Computed values

tetragonal Mg$_{4}$IrCu intermetallic [P4/mmm] by r2SCAN-L (remark: doubtful: it includes the strain energy of another functional's geometry) -> energy of formation -0.2 eV per atom
Ga2AlPAs2 [Imm2], Pb substituting for Ga (next to 2 As and 2 P), under -1% of biaxial strain in the (010) plane ({100} on the underlying tetragonal axes), 10% Pb by PBEsol -> lattice constant a 3.921 Å, lattice constant b 4.060 Å, lattice constant c 16.57 Å, mean distance from the doped site to its 4 nearest neighbours 2.688 Å, change in volume per atom 1.884 %
tetragonal Ba$_{2}$Se$_{3}$ (barium selenide) [I4$_{1}$md], (110)-oriented surface, 6.4 Å thick film by PBEsol -> surface energy 0.5 J/m²
trigonal BaLaNi$_{2}$As$_{2}$ (barium lanthanum nickel arsenide) [P$\bar{3}$m1] by HSEsol -> density of states within about 0.2 eV of the Fermi level 0.261 states/eV per atom
orthorhombic Fe$_{2}$CoPtB$_{2}$ (iron cobalt platinum boride) [Fmm2], Co$_{\mathrm{Pt}}^{0}$ defect, 36-site supercell, all Δμ = 0 relative to the elemental phases by PET-OMat-S (machine-learned potential) -> defect formation energy -0.6 eV
tetragonal Zr$_{3}$GeO$_{8}$ [I$\bar{4}$2m], Re$_{\mathrm{Ge}}$ defect, 1/4 substitution by DD-r2SCANH -> theoretical gap between filled and empty levels 2.394 eV, net spin moment of the cell 1 μB
MnPbTeO6 [P312], (11-20) surface, 5.1 Å film by HSE06 (remark: not the ground state) -> mean distance to the nearest neighbour 1.849 Å, distance between the film's outermost nuclei 4.645 Å, shortest distance between two atoms 1.688 Å
ZrTiPt2Si2 [Pmc21], (010) surface, 22.3 Å film by PBEsol -> surface energy 2.5 J/m²
Nb$_{2}$Co$_{7}$ intermetallic, (001) slab, roughly 12 Å in thickness, outermost Co sites occupied by Ni by WC -> net moment 0.5 μB per atom
trigonal CrCdO$_{6}$I [P312] by r2SCAN+rVV10 (remark: not the ground state) -> largest spin moment on one atom 2.516 μB
Ta3TiVC5 [I4mm], (110) surface, 8.7 Å film by OFR2 (remark: doubtful: it includes the strain energy of another functional's geometry) -> surface energy 1.6 J/m²
monoclinic Ti$_{2}$HgCl$_{4}$ (titanium mercury chloride) [C2/m], Br$_{\mathrm{Cl}}$ defect (site 2 of 2), x_Br = 6.25% by r2SCAN+D3(BJ) -> lattice constant c 5.859 Å, mean distance from the doped site to its 3 nearest neighbours 2.653 Å, change in volume per atom 1.857 %
Mg2ScPd3 [P4/mmm], neutral Pd-on-Mg antisite, 24-atom cell by WC -> density of states within about 0.4 eV of the Fermi level 0.438 states/eV per atom
tetragonal Ca$_{2}$BeN$_{2}$ (calcium beryllium nitride) [I4/mmm], (100)-oriented surface, 3.5 Å thick film by TASK -> ionization potential 0.9 eV
tetragonal VPdAu intermetallic [I4mm] by MACE-MPA-0 (machine-learned potential) -> bulk modulus 138 GPa
tetragonal IrIn$_{8}$O$_{8}$ (iridium indium oxide) [I4/mmm], Cd$_{\mathrm{In}}$ defect (site 2 of 2), 1/16 substitution by HSE06 -> density of states within about 0.4 eV of the Fermi level 0.193 states/eV per atom, spin polarisation near the Fermi level -20.22 %, net spin moment of the cell 0.993 μB, largest spin moment on one atom 0.054 μB